Calculated properties

We ran HSE06 on Al9TiY2 (space group P-3m1, #164) and found that its calculated electronic band gap is 0.00 eV.